hexagonal LaGa$_2$(0001) on a hexagonal Mg(0001) substrate, fit 2 by r²SCAN+rVV10 → work of separation per unit area 1.73 J m⁻², smallest cross-interface atomic separation 2.75 Å, contact potential difference Φ(LaGa$_2$) − Φ(Mg) 0.490 eV
cubic RuAl(111) on an α-SrTa$_2$O$_6$(101) substrate by r²SCAN+rVV10 (remark: this method failed a lab check: work of separation) → work of separation per unit area 1.28 J m⁻²
fcc Cu(100) on a cubic RbAu(100) substrate by r²SCAN+rVV10 (remark: this method failed a lab check: work of separation) → work of separation per unit area 1.43 J m⁻²
Fm-3m LiF(100) on Pm-3m BaSnO3(100) by r²SCAN+rVV10 → work of separation per unit area 1.34 J m⁻², smallest cross-interface atomic separation 2.11 Å, dipole potential step across the interface -0.301 eV
R-3m AgScO2(0001) on 6H SiC(0001)B by r²SCAN+rVV10 → work of separation per unit area 2.91 J m⁻², smallest cross-interface atomic separation 1.68 Å, dipole potential step across the interface -3.15 eV
Fm-3m NiSi2(111) on Fm-3m Au(111) by r²SCAN+rVV10 → work of separation per unit area 2.32 J m⁻², smallest cross-interface atomic separation 2.35 Å, contact potential difference Φ(NiSi$_2$) − Φ(Au) -0.526 eV
Pca21 HfO2(100) on Cmcm Ca3VN3(100), fit 2 by r²SCAN+rVV10 → work of separation per unit area 1.82 J m⁻², smallest cross-interface atomic separation 2.04 Å, dipole potential step across the interface 1.76 eV
cubic Gd$_2$O$_3$(110) on a tetragonal InGaSb$_2$(112) [zincblende (110)] substrate by r²SCAN+rVV10 → work of separation per unit area 0.538 J m⁻², smallest cross-interface atomic separation 2.12 Å, dipole potential step across the interface -1.11 eV
cubic SnTe(111) on a rhombohedral Ga$_2$O$_3$(0001) substrate by r²SCAN+rVV10 → work of separation per unit area 0.657 J m⁻², smallest cross-interface atomic separation 2.28 Å, dipole potential step across the interface 0.290 eV
P-3m1 AgScSe2(10-12) on Pnma BaI2(101) by r²SCAN+rVV10 → work of separation per unit area 0.468 J m⁻², smallest cross-interface atomic separation 2.72 Å, dipole potential step across the interface 0.259 eV
hexagonal AlN(10$\bar{1}$0) on a cubic AgSbF$_6$(100) substrate by r²SCAN+rVV10 → work of separation per unit area 1.12 J m⁻², smallest cross-interface atomic separation 1.94 Å, dipole potential step across the interface 0.526 eV
monoclinic BiSe$_2$(10$\bar{1}$) on a tetragonal Ga$_2$Te$_5$(100) substrate by r²SCAN+rVV10 → work of separation per unit area 0.260 J m⁻², smallest cross-interface atomic separation 2.57 Å, dipole potential step across the interface 0.0866 eV
Fm-3m ErSb(100) on I-42m Ag2BaGeS4(001) by r²SCAN+rVV10 (remark: this method failed a lab check: work of separation) → work of separation per unit area 0.576 J m⁻²
Fm-3m Pt(100) on Fm-3m TiN(100) by r²SCAN+rVV10 → work of separation per unit area 2.99 J m⁻², smallest cross-interface atomic separation 2.28 Å, contact potential difference Φ(Pt) − Φ(TiN) 3.00 eV
tetragonal ZrO$_2$(001) on a monoclinic SrSiO$_3$(11$\bar{1}$) substrate by r²SCAN+rVV10 → work of separation per unit area 0.897 J m⁻², smallest cross-interface atomic separation 2.19 Å, dipole potential step across the interface 1.09 eV
pyrochlore La$_2$Zr$_2$O$_7$(110) on a trigonal SrMg$_2$As$_2$(0001) substrate by r²SCAN+rVV10 → work of separation per unit area 0.851 J m⁻², smallest cross-interface atomic separation 1.98 Å, dipole potential step across the interface -0.959 eV
Pm-3m RuAl(110) on C2/m As2Te3(001) by r²SCAN+rVV10 (remark: this method failed a lab check: work of separation) → work of separation per unit area 2.10 J m⁻²
I4/mmm Gd2BiO2(101) on P63/mmc BN(0001) by r²SCAN+rVV10 (remark: this method failed a lab check: work of separation) → work of separation per unit area 0.344 J m⁻²
cubic InP(110) on a marcasite-type OsSb$_2$(010) substrate by r²SCAN+rVV10 → work of separation per unit area 1.39 J m⁻², smallest cross-interface atomic separation 2.45 Å, dipole potential step across the interface 0.0482 eV
hexagonal SrP(10$\bar{1}$0) on a monoclinic BiVO$_4$(110) substrate, fit 2 by r²SCAN+rVV10 → work of separation per unit area 1.08 J m⁻², smallest cross-interface atomic separation 2.46 Å, dipole potential step across the interface -1.01 eV
hexagonal Ti$_5$Si$_3$(10$\bar{1}$0) on a tetragonal Ba$_2$OTe(001) substrate by r²SCAN+rVV10 (remark: this method failed a lab check: work of separation) → work of separation per unit area 0.915 J m⁻²
Pm-3m NdZn(110) on Pm-3m LaZn(110) by r²SCAN+rVV10 → work of separation per unit area 2.07 J m⁻², smallest cross-interface atomic separation 3.18 Å, contact potential difference Φ(NdZn) − Φ(LaZn) 0.165 eV
tetragonal GeO$_2$(100) on a rhombohedral Sb$_2$Te$_2$Se(0001) substrate by r²SCAN+rVV10 → work of separation per unit area 0.252 J m⁻², smallest cross-interface atomic separation 3.15 Å, dipole potential step across the interface 0.719 eV
cubic BP(110) on a hexagonal InGaO$_3$(10$\bar{1}$2) substrate by r²SCAN+rVV10 → work of separation per unit area 2.83 J m⁻², smallest cross-interface atomic separation 1.50 Å, dipole potential step across the interface -0.216 eV
trigonal PtS$_2$(0001) on a hexagonal MoTe$_2$(0001) substrate, fit 2 by r²SCAN+rVV10 → work of separation per unit area 0.299 J m⁻², smallest cross-interface atomic separation 3.55 Å, dipole potential step across the interface 0.284 eV
cubic SrTe(100) on a cubic CrN(100) substrate by r²SCAN+rVV10 → work of separation per unit area 0.679 J m⁻², smallest cross-interface atomic separation 2.82 Å, dipole potential step across the interface -0.411 eV
fcc Pt(100) on a cubic Ir$_3$Ge$_7$(100) substrate by r²SCAN+rVV10 → work of separation per unit area 3.78 J m⁻², smallest cross-interface atomic separation 2.41 Å, contact potential difference Φ(Pt) − Φ(Ir$_3$Ge$_7$) 1.46 eV
AlB2-type YbSi$_2$(10$\bar{1}$1) on a tetragonal Ga$_2$AsP(100) [zincblende (110)] substrate by r²SCAN+rVV10 (remark: this method failed a lab check: work of separation) → work of separation per unit area 1.30 J m⁻²
L12 NbRh$_3$(110) on a monoclinic Al$_2$O$_3$(100) substrate by r²SCAN+rVV10 (remark: this method failed a lab check: work of separation) → work of separation per unit area 1.28 J m⁻²
cubic ErSb(100) on a tetragonal CuAl$_2$(211) substrate by r²SCAN+rVV10 → work of separation per unit area 1.30 J m⁻², smallest cross-interface atomic separation 2.59 Å, contact potential difference Φ(ErSb) − Φ(CuAl$_2$) -0.146 eV
orthorhombic V$_2$MoO$_8$(010) on a monoclinic PbTi$_3$O$_7$(100) substrate by r²SCAN+rVV10 → work of separation per unit area 1.00 J m⁻², smallest cross-interface atomic separation 1.85 Å, dipole potential step across the interface 1.32 eV
C2/c Y2SiO5(10-1) on Cmcm BaZnOS(110) by r²SCAN+rVV10 → work of separation per unit area 1.67 J m⁻², smallest cross-interface atomic separation 1.95 Å, dipole potential step across the interface 1.48 eV